First-principles data

BLYP run on KNaGe2H6 in Pm, #6 finished: calculated minimum direct energy gap = 2.278 eV
HSE12s run on zinc mercury telluride (ZnHg3Te4) in R3m, #160 finished: calculated minimum direct energy gap = 0.374 eV
HSE12 run on lithium hafnium iridium germanide (LiHfIrGe) in F-43m, #216, on the lattice of LiHfIrSn finished: calculated minimum direct energy gap = 1.628 eV
r²SCAN run on potassium mercury selenide (K2HgSe) in Fm-3m, #225 finished: calculated minimum direct energy gap = 2.208 eV